formula; space group; method; result
Sb₂OSeS; P1, no. 1; HSE; "average nearest-neighbor distance 2.302 Å; mean first-shell distance at the Sb site 2.389 Å"
Mg₂ZrO₄; C2/m, no. 12; GGA-PBEsol; compression modulus 137 GPa
Cs₂BaCd₂O₄; C2/m, no. 12; r²SCAN; theoretical E_g^dir 2.009 eV
Ti₃In; Pm3̄m, no. 221; LDA; density of states within about 0.2 eV of the Fermi energy 1.093 states/eV per atom